r2SCAN gives NaPbSmO4(001) surface (P4122) (remark: may be polar) a surface energy of 0.93 J/m2.
r2SCAN gives CoPd11Si6 (Amm2) a net moment of 0.00 μB/atom.